Computed values

| crystal | space group | system | functional | remark | specific surface energy [J m-2] |
|---|---|---|---|---|---|
| TaNbP2 | Imm2 | (100) surface, 6.6 Å film | PBE | doubtful: it includes the strain energy of another functional's geometry | 2.7 |